Computed values

Formula & Space group & Functional & Magnetic moment per atom [Bohr magnetons per atom] \\
\hline
Li$_{2}$BaSn & Pmmn, no. 59 & r²SCAN & 0.00 \\
FeSnSe$_{3}$ & Cccm, no. 66 & r²SCAN+rVV10 & 0.00 \\